Calculated properties

r2SCAN + harmonic transition-state theory gives a regular O atom near the interface of amorphous HfO2 on amorphous InGaZn4O7 (6.6 Å into the amorphous InGaZn4O7 from interface 2, total charge +1, reaction: O-H → H on another O, sought towards the channel's middle) (remark: one path at one site in one model; only H's modes are counted; no tunnelling; not checked against measurements) a H/D KIE for the reverse step at 125 °C of 3.9 and a H/D KIE for the reverse step at 400 °C of 2.4. PBEsol ΔSCF on r2SCAN+rVV10 geometries gives a Mo atom (in ClMoO2; bonded to 2 O and Cl, and to 2 Pd of the surface) of the adsorbed product of the step MoO2Cl2 → MoO2Cl* + Cl* on pristine palladium (111) substrate (coverage 0.95 × 10¹⁴ cm⁻²) (remark: its lab check passed, but had no case like this; its calibration, in a metal, may not carry over; the product may have lower forms; less sure for a transition metal in a compound) a Mo 3d5/2 core-level binding energy (CLBE, Fermi-level reference, aligned to one measured peak) of 229.57 eV.